Computed values

Task: estimate the DFT-HSE06 result for the (010) surface of BaCaZn [C2/m] (4.4 Å film).
Answer: theoretical energy band gap 0.0 eV

Q: What does r²SCAN+rVV10+SOC give for the (110) face of monoclinic Au2Ag8In intermetallic [C2/m] (7.9 Å film)?
A: The theoretical energy band gap is 0.0 eV.

Q: What does DFT-HSE06 give for Ni2Cu2AlIn2 [Amm2]?
A: The theoretical energy band gap is 0.0 eV.

Task: estimate the HSEsol+SOC result for tetragonal MgRuGa intermetallic [I4mm].
Answer: theoretical energy band gap 0.0 eV

Q: What does HSE03 give for a sheet of ZrMoSe4 [Cm] (1 layer)?
A: The theoretical energy band gap is 0.6 eV.

Q: What does DFT-HSE06 give for a nanosheet of monoclinic Ge1 Sb1 Te3 [P2_1/m] (1 layer)?
A: The theoretical energy band gap is 0.0 eV.

Task: estimate the DFT-r2SCAN result for orthorhombic TiTaNbMo5 intermetallic [Immm].
Answer: theoretical energy band gap 0.0 eV

Q: What does DFT (LDA) give for the (100) surface of Ti2NiZn5 [I4/mmm] (9.6 Å film)?
A: The theoretical energy band gap is 0.0 eV.